Q: What does SevenNet-l3i5 (machine-learned potential) give for cubic Cd₄Te₃Se (P-43m, no. 215)?
A: The G_H is 12.34 GPa, the Young's modulus E in the Hill approximation is 33.24 GPa, the mixing energy relative to CdTe and CdSe in the F-43m structure is 10.69 meV/atom, the Poisson's ratio (Voigt–Reuss–Hill average) is 0.346, the longitudinal sound velocity v_l (polycrystalline) is 3.107 km s⁻¹ and the polycrystalline transverse sound velocity is 1.507 km s⁻¹.